TiVCoAl, (110) film, about 8 Å thick, with Zn for the outermost Al by PBEsol => total magnetic moment per atom 0.4 Bohr magnetons per atom
CoY2MgO6 [R-3], (11-20) face, 10.8 Å slab by PBEsol => total magnetic moment per atom 0.2 Bohr magnetons per atom
GaVO3 [P63/mmc], (10-10) face, 10.9 Å slab by r2SCAN => total magnetic moment per atom 0.4 Bohr magnetons per atom
PtCo, (10-10) film, thickness ≈ 9 Å, Ni substituted for the outermost Pt by r2SCAN => total magnetic moment per atom 1.2 Bohr magnetons per atom